DFT results

- germanium, F_i-V_Ge pair, at the measured lattice, charge 0, spin 1/2, about Cs symmetry, nucleus: Ge with 4 Ge at 2.45 Å, 6.15 Å from the atom with the most spin: r²SCAN on HSE06 geometries (remark: sensitive to the k-mesh; the isotropic part lacks core polarization) isotropic hyperfine coupling A_iso of the ⁷³Ge nucleus -10.3 MHz, anisotropic ⁷³Ge hyperfine coupling constant b (A∥ = a + 2b) -1.34 MHz